| Crystal | Space group | System | Method | Remark | Result |
|---|---|---|---|---|---|
| In3PSb2 | P-3m1 | Si substituting for P, 1 in 4 | DFT (r2SCAN) | - | electronic DOS in a window of about ±0.4 eV centered on the Fermi energy 0.479 states/eV per atom |
| Hf2Ge | I4/mcm | - | HISS | - | electronic DOS in a window of about ±0.4 eV centered on the Fermi energy 0.292 states/eV per atom |
| TiCoSi | P4/nmm | Co(Si)^0 center, supercell of 24 atoms | DFT (LDA) | - | electronic DOS in a window of about ±0.4 eV centered on the Fermi energy 0.856 states/eV per atom |
| RuRh3 | Pm-3m | V(Ru)^0 center, supercell of 32 atoms | DFT (PBEsol) | - | electronic DOS in a window of about ±0.4 eV centered on the Fermi energy 1.193 states/eV per atom |
| Cu7Zn | Fm-3m | V(Cu)^0 center (next to 12 Cu), supercell of 32 atoms | DFT (r2SCAN) | - | electronic DOS in a window of about ±0.4 eV centered on the Fermi energy 0.295 states/eV per atom |
| Ni7PtAl4 | Pm | - | DFT (r2SCAN) | - | electronic DOS in a window of about ±0.4 eV centered on the Fermi energy 0.577 states/eV per atom; Voigt–Reuss–Hill shear modulus 68.40 GPa; VRH Young's modulus 183.8 GPa; mixing enthalpy with respect to Pnma Pt2Al and Pnma Ni2Al -3.394 meV atom⁻¹; Poisson's ratio from the Hill-averaged bulk and shear moduli 0.343; polycrystalline longitudinal sound velocity 5.826 km/s |
| La4AsTe3 | Cmmm | Cl(Te) center (site 2 of 2), substitution level 1/12 | DFT (PBEsol) | - | electronic DOS in a window of about ±0.4 eV centered on the Fermi energy 0.562 states/eV per atom |
| L21 TiPd2In | - | - | DFT (r2SCAN) | - | electronic DOS in a window of about ±0.4 eV centered on the Fermi energy 0.717 states/eV per atom |
| Y3IrAl3SnGe | P3 | - | rev-vdW-DF2 | - | electronic DOS in a window of about ±0.4 eV centered on the Fermi energy 0.292 states/eV per atom |
| Mg9GaSn2 | P4/mmm | - | DFT (r2SCAN) | - | electronic DOS in a window of about ±0.4 eV centered on the Fermi energy 0.360 states/eV per atom |
| KRuOCl4 | C2/m | - | OFR2 | - | electronic DOS in a window of about ±0.4 eV centered on the Fermi energy 0.588 states/eV per atom; DOS spin polarization near EF -27.96 %; largest local magnetic moment (spin contribution) 0.538 μ_B |
| Au4AgZn2Al | R-3m | - | BEEF-vdW | - | electronic DOS in a window of about ±0.4 eV centered on the Fermi energy 0.264 states/eV per atom |
| CdBi2 | I4122 | In(Cd) center, substitution level 1/8 | SOGGA | - | electronic DOS in a window of about ±0.4 eV centered on the Fermi energy 0.203 states/eV per atom |
| B2 ScZn | - | Ga(Zn) center, substitution level 1/16 | SCAN+rVV10 | - | electronic DOS in a window of about ±0.4 eV centered on the Fermi energy 0.721 states/eV per atom |
| Rh3PtTe8 | C2/m | neutral B interstitial, 36-atom cell | DFT (r2SCAN) | - | electronic DOS in a window of about ±0.4 eV centered on the Fermi energy 0.367 states/eV per atom |
| Y4PSe2S | P2/m | Cl(S) center, substitution level 1/4 | DFT (r2SCAN) | - | electronic DOS in a window of about ±0.4 eV centered on the Fermi energy 0.379 states/eV per atom |
| Y2PdAg | P4/mmm | neutral Y interstitial, 32-atom cell | DFT (PBEsol) | - | electronic DOS in a window of about ±0.4 eV centered on the Fermi energy 0.733 states/eV per atom |
| Ti3Co3Ge2Si | P-62m | Ru(Co) center, x_Ru = 16.7% | DFT (PBEsol) | - | electronic DOS in a window of about ±0.4 eV centered on the Fermi energy 0.758 states/eV per atom; DOS spin polarization near EF 1.04 %; cell spin magnetic moment 0.770 μ_B; largest local magnetic moment (spin contribution) 0.289 μ_B |
| W2RhCo | I4/mmm | - | hybrid DFT (HSE06) | - | electronic DOS in a window of about ±0.4 eV centered on the Fermi energy 0.384 states/eV per atom |
| MgHfBi | I4/mmm | Mo(Hf) center, substitution level 1/10 | DFT (PBEsol) | - | electronic DOS in a window of about ±0.4 eV centered on the Fermi energy 0.445 states/eV per atom |
| CaY2In9 | P4/mmm | neutral In vacancy (site 2 of 4), 24-atom cell | HSEsol | doubtful | electronic DOS in a window of about ±0.4 eV centered on the Fermi energy 0.419 states/eV per atom |
| B2 PdIn | - | Ti(In) center, x_Ti = 12.5% | DFT (r2SCAN) | - | electronic DOS in a window of about ±0.4 eV centered on the Fermi energy 0.435 states/eV per atom |
| Ti3Mn8Ga | P3m1 | Ti-site vanadium (next to 1 Ga, 12 Mn and 3 Ti), substitution level 1/9 | vdW-DF2 | - | electronic DOS in a window of about ±0.4 eV centered on the Fermi energy 1.284 states/eV per atom |
| Mn2Co21B6 | Fm-3m | Ga substituting for B, 1 in 6 | hybrid DFT (HSE06) | - | electronic DOS in a window of about ±0.4 eV centered on the Fermi energy 0.285 states/eV per atom; DOS spin polarization near EF -27.42 %; cell spin magnetic moment 42.6 μ_B; largest local magnetic moment (spin contribution) 3.945 μ_B |
| Hf3NbS8 | P-3m1 | Br substituting for S (site 3 of 4), 1 in 24 | HSE06+D3(BJ) | - | electronic DOS in a window of about ±0.4 eV centered on the Fermi energy 0.257 states/eV per atom |
| MnRh5Se8 | I-4m2 | - | DFT (PBEsol) | - | electronic DOS in a window of about ±0.4 eV centered on the Fermi energy 0.516 states/eV per atom; DOS spin polarization near EF 5.76 %; largest local magnetic moment (spin contribution) 3.225 μ_B |
| PdAl5 | I4/mcm | Cd(Al) center (9-fold site), substitution level 1/40 | DFT (PBEsol) | - | electronic DOS in a window of about ±0.4 eV centered on the Fermi energy 0.289 states/eV per atom |
| Mg6GaO8 | Fm-3m | - | TPSS | - | electronic DOS in a window of about ±0.4 eV centered on the Fermi energy 0.534 states/eV per atom |
| Hf2NbAl | P4/mmm | neutral Nb-on-Al antisite, 32-atom cell | DFT (r2SCAN) | - | electronic DOS in a window of about ±0.4 eV centered on the Fermi energy 0.953 states/eV per atom |
| Ir2PtNiAl4 | P4mm | Ru(Ir) center (8-fold site), substitution level 1/8 | DFT (PBEsol) | - | electronic DOS in a window of about ±0.4 eV centered on the Fermi energy 0.303 states/eV per atom |
| Co7Ni5 | Pmm2 | neutral Ni vacancy (next to 5 Co and 7 Ni), 36-atom cell | hybrid DFT (HSE06) | doubtful: the cells may be in different spin or electronic states, so their differences needn't come from the stated change | electronic DOS in a window of about ±0.4 eV centered on the Fermi energy 0.293 states/eV per atom; DOS spin polarization near EF -24.15 %; cell spin magnetic moment 52.78 μ_B; largest local magnetic moment (spin contribution) 2.124 μ_B |
| Hf6MnAsP | P-6 | - | DFT (PBEsol) | - | electronic DOS in a window of about ±0.4 eV centered on the Fermi energy 0.802 states/eV per atom; DOS spin polarization near EF 0.02 %; largest local magnetic moment (spin contribution) 0.805 μ_B; mixing enthalpy with respect to P-62m Hf6MnAs2 and P-62m Hf6MnP2 -1.310 meV atom⁻¹ |